1. TiCuGe(100) (space group Cmcm), 5.6 Å thick: PBE WF 4.07 eV